Computed values

Within r2SCAN+D3(BJ), C8H28F6N2O4V2 (P-1) (at 2 GPa) is found to have a volume of 8 Å3/atom.
Within PET-OMAD-S (machine-learned potential), Pb5ZnSe6 (C2/m) (+1% [001] uniaxial strain) is found to have a volume of 27 Å3/atom.
Cu3IrZn8 (Pm-3m) was studied in DFT-PBEsol, where its volume equals 16 Å3/atom.
Within DFT-HSE06, LaHfSbO6 (P312) (-1% (11-20) biaxial strain) is found to have a volume of 14 Å3/atom.
Within DFT-r2SCAN, Ba4BiO6 (R-3c) (-1.2% (10-10) biaxial strain) is found to have a volume of 19 Å3/atom.
TiAlO3 (Pnma) was studied in MACE-MPA-0 (machine-learned potential), where its volume equals 9 Å3/atom.
Ca2CdO3 (P-3m1) was studied in DFT (LDA), where its volume equals 13 Å3/atom.
ordered Cu2Si0.5Ge0.5Te3 (Cm) was studied in MACE-MPA-0 (machine-learned potential), where its volume equals 27 Å3/atom.